Within DFT-r2SCAN, B1 lanthanum monosulphide is found to have a C44 of 24.70 GPa, a VRH Poisson's ratio of 0.285, a longitudinal sound speed in the polycrystalline material of 5.037 km/s, a polycrystalline shear wave velocity of 2.761 km/s and a θ_D^el of 311.3 K. Experiment gives LaS (Fm-3m) a Debye temperature of 276 K (NaCl type, calorimetric, from specific heat at helium temperatures). Within DFT-PBEsol, ZnLi3Fe8Ge4 (space group I4/mmm, No. 139) is found to have a C44 of 72.72 GPa and a maximum site-projected spin moment of 1.840 Bohr magnetons. Co7Mn (space group Im-3m, No. 229) was studied in DFT-PBEsol, where its C44 equals 144.7 GPa, its maximum site-projected spin moment equals 2.887 Bohr magnetons and its VRH Poisson's ratio equals 0.357. Pd3Ta2S8 (space group P-3m1) was studied in PET-OMat-S+D3(BJ) (machine-learned potential), where its C44 equals 8.48 GPa and its VRH Poisson's ratio equals 0.339. VNi2AgS4 (space group P-42m, No. 111) was studied in MACE-MPA-0 (machine-learned potential), where its C44 equals 6.30 GPa, its VRH Poisson's ratio equals 0.319, its longitudinal sound speed in the polycrystalline material equals 3.322 km/s, its polycrystalline shear wave velocity equals 1.713 km/s and its θ_D^el equals 207.0 K. NaAg2TlSe2 (space group P-3m1) was studied in PET-OMat-S (machine-learned potential), where its C44 equals 10.44 GPa, its VRH Poisson's ratio equals 0.323, its longitudinal sound speed in the polycrystalline material equals 2.683 km/s, its polycrystalline shear wave velocity equals 1.372 km/s and its θ_D^el equals 155.9 K. Within MACE-MPA-0 (machine-learned potential), MgCdO2 (space group P4/mmm) is found to have a C44 of 69.50 GPa, a VRH Poisson's ratio of 0.300, a longitudinal sound speed in the polycrystalline material of 6.169 km/s, a polycrystalline shear wave velocity of 3.299 km/s and a θ_D^el of 479.3 K. Within MEAM (force field), MnCo4Fe4 (space group I4/mmm) is found to have a C44 of 93.14 GPa, a VRH Poisson's ratio of 0.360, a longitudinal sound speed in the polycrystalline material of 5.615 km/s, a polycrystalline shear wave velocity of 2.627 km/s and a θ_D^el of 389.6 K. Ti4Ir2Co (space group R-3m) was studied in PET-OMat-S (machine-learned potential), where its C44 equals 51.20 GPa, its VRH Poisson's ratio equals 0.360, its longitudinal sound speed in the polycrystalline material equals 5.030 km/s, its polycrystalline shear wave velocity equals 2.349 km/s and its θ_D^el equals 312.7 K. ZnCuYGe2 (space group I4mm, No. 107) was studied in PET-OMat-S (machine-learned potential), where its C44 equals 29.49 GPa and its VRH Poisson's ratio equals 0.380. Within PET-OMat-S (machine-learned potential), HgMg7S6Se2 (space group P3m1) is found to have a C44 of 15.10 GPa, a VRH Poisson's ratio of 0.348, a longitudinal sound speed in the polycrystalline material of 4.924 km/s, a polycrystalline shear wave velocity of 2.379 km/s and a θ_D^el of 274.1 K. ZnMgCs2P2 (space group P-4m2, No. 115) was studied in PET-OMat-S (machine-learned potential), where its C44 equals 9.98 GPa, its VRH Poisson's ratio equals 0.201, its longitudinal sound speed in the polycrystalline material equals 3.156 km/s, its polycrystalline shear wave velocity equals 1.931 km/s and its θ_D^el equals 204.1 K. NiIrP (space group P4/nmm, No. 129) was studied in MACE-MPA-0 (machine-learned potential), where its C44 equals 44.74 GPa, its VRH Poisson's ratio equals 0.393, its longitudinal sound speed in the polycrystalline material equals 4.840 km/s, its polycrystalline shear wave velocity equals 2.031 km/s and its θ_D^el equals 297.8 K. InCu2AgPd2 (space group P-6m2, No. 187) was studied in SevenNet-l3i5 (machine-learned potential), where its C44 equals 13.85 GPa, its VRH Poisson's ratio equals 0.417, its longitudinal sound speed in the polycrystalline material equals 3.966 km/s, its polycrystalline shear wave velocity equals 1.494 km/s and its θ_D^el equals 202.0 K. Within SevenNet-0 (machine-learned potential), AlFeGe (space group I4mm, No. 107) is found to have a C44 of 65.84 GPa, a VRH Poisson's ratio of 0.364, a longitudinal sound speed in the polycrystalline material of 5.735 km/s, a polycrystalline shear wave velocity of 2.648 km/s and a θ_D^el of 377.5 K. Al2Cd3Sr (space group P6/mmm, No. 191) (same cell size and shape as SrAg3Al2) was studied in SevenNet-0 (machine-learned potential), where its C44 equals 31.81 GPa, its VRH Poisson's ratio equals 0.366, its longitudinal sound speed in the polycrystalline material equals 4.597 km/s, its polycrystalline shear wave velocity equals 2.116 km/s and its θ_D^el equals 255.8 K. Within DFT-PBEsol, PbRuNbLi (space group F-43m, No. 216) is found to have a C44 of 69.38 GPa, a VRH Poisson's ratio of 0.337, a longitudinal sound speed in the polycrystalline material of 4.671 km/s, a polycrystalline shear wave velocity of 2.316 km/s and a θ_D^el of 307.1 K. Ag4TeO5 (space group I4/m, No. 87) was studied in PET-OMAD-S (machine-learned potential), where its C44 equals 31.96 GPa, its VRH Poisson's ratio equals 0.347, its longitudinal sound speed in the polycrystalline material equals 4.170 km/s, its polycrystalline shear wave velocity equals 2.019 km/s and its θ_D^el equals 282.8 K. TiZnCd2 (space group P4/mmm) (on the lattice of TiZnIn2) was studied in DFT-PBEsol (remark: doubtful: differences from other cells or methods may come from unequal k-meshes, smearings or other settings), where its C44 equals 58.27 GPa. Pb2MoWO8 (space group I-4) was studied in PET-MAD-S 1.6 (machine-learned potential), where its C44 equals 22.34 GPa, its VRH Poisson's ratio equals 0.356, its longitudinal sound speed in the polycrystalline material equals 3.682 km/s, its polycrystalline shear wave velocity equals 1.739 km/s and its θ_D^el equals 236.6 K. Within PET-OMat-S (machine-learned potential), AlPt2Mn2Ti2Ge (space group P-4m2, No. 115) is found to have a C44 of 77.88 GPa, a VRH Poisson's ratio of 0.359, a longitudinal sound speed in the polycrystalline material of 4.890 km/s, a polycrystalline shear wave velocity of 2.293 km/s and a θ_D^el of 319.8 K. Within MACE-MPA-0 (machine-learned potential), AlCo4Ta3 (space group P4/mmm, No. 123) is found to have a C44 of 78.52 GPa, a VRH Poisson's ratio of 0.355, a longitudinal sound speed in the polycrystalline material of 5.087 km/s, a polycrystalline shear wave velocity of 2.414 km/s and a θ_D^el of 338.7 K. ZnCu2Sc (space group Fm-3m, No. 225) was studied in DFT-r2SCAN, where its C44 equals 47.44 GPa, its VRH Poisson's ratio equals 0.361, its longitudinal sound speed in the polycrystalline material equals 4.794 km/s, its polycrystalline shear wave velocity equals 2.238 km/s and its θ_D^el equals 307.8 K. Na2CsCl3 (space group P-3m1, No. 164) was studied in PET-OMAD-S (machine-learned potential), where its C44 equals 15.23 GPa, its VRH Poisson's ratio equals 0.271, its longitudinal sound speed in the polycrystalline material equals 3.498 km/s, its polycrystalline shear wave velocity equals 1.961 km/s and its θ_D^el equals 215.9 K. SnCuAu2 (space group R3m, No. 160) was studied in SevenNet-0 (machine-learned potential), where its C44 equals 5.01 GPa, its VRH Poisson's ratio equals 0.474, its longitudinal sound speed in the polycrystalline material equals 2.798 km/s, its polycrystalline shear wave velocity equals 0.619 km/s and its θ_D^el equals 78.04 K. Within PET-OMat-S (machine-learned potential), Ag2NiPd9 (space group P4/mmm, No. 123) is found to have a C44 of 72.64 GPa, a VRH Poisson's ratio of 0.365, a longitudinal sound speed in the polycrystalline material of 4.356 km/s, a polycrystalline shear wave velocity of 2.008 km/s and a θ_D^el of 271.1 K. Within SevenNet-0 (machine-learned potential), ZrTi4N5 (space group I4/mmm) is found to have a C44 of 85.87 GPa, a VRH Poisson's ratio of 0.302, a longitudinal sound speed in the polycrystalline material of 9.041 km/s, a polycrystalline shear wave velocity of 4.813 km/s and a θ_D^el of 737.1 K. Ga3PAsSb (space group P3m1, No. 156) was studied in DFT-PBEsol, where its C44 equals 34.50 GPa, its VRH Poisson's ratio equals 0.260, its empirically estimated Vickers hardness equals 5.612 GPa, its longitudinal sound speed in the polycrystalline material equals 4.741 km/s, its polycrystalline shear wave velocity equals 2.698 km/s and its θ_D^el equals 310.9 K. Ta2Ni2Al (space group P4/mbm) was studied in MACE-MPA-0 (machine-learned potential), where its C44 equals 89.81 GPa, its VRH Poisson's ratio equals 0.351, its longitudinal sound speed in the polycrystalline material equals 4.877 km/s, its polycrystalline shear wave velocity equals 2.334 km/s and its θ_D^el equals 319.6 K. Al3Ni2Ru3Ti2 (space group P4mm, No. 99) was studied in PET-OMat-S (machine-learned potential), where its C44 equals 87.53 GPa, its VRH Poisson's ratio equals 0.272, its longitudinal sound speed in the polycrystalline material equals 6.483 km/s, its polycrystalline shear wave velocity equals 3.626 km/s and its θ_D^el equals 504.7 K. Within MACE-MPA-0 (machine-learned potential), Ga2Co3Mn (space group P-3m1, No. 164) is found to have a C44 of 77.38 GPa, a VRH Poisson's ratio of 0.281, a longitudinal sound speed in the polycrystalline material of 5.813 km/s, a polycrystalline shear wave velocity of 3.210 km/s and a θ_D^el of 466.1 K. Sr2SH2 (space group P-3m1, No. 164) was studied in PET-MAD-S 1.6 (machine-learned potential), where its C44 equals 38.17 GPa, its VRH Poisson's ratio equals 0.191, its longitudinal sound speed in the polycrystalline material equals 5.273 km/s, its polycrystalline shear wave velocity equals 3.258 km/s and its θ_D^el equals 387.7 K.